Computed values

With SCAN, we obtain for cubic BaCl2 (Fm-3m) (at 6 GPa) a harmonic average of the effective mass of holes over crystal directions of 1.061 m0.

Calculations on hexagonal Nb3MoN4 (#187) with DFT (PBEsol) yield an intrinsic resistivity at 300 K of 34.5 μΩ·cm.

With DFT (r2SCAN), we obtain for TaNb2N3 (P-6m2) a cell volume per atom of 10.8 Å³/atom.

Calculations on hexagonal Li2CGe (#194) with MACE-MPA-0 (machine-learned potential) (remark: without LO-TO splitting) yield a highest Γ-point phonon frequency of 567 cm⁻¹.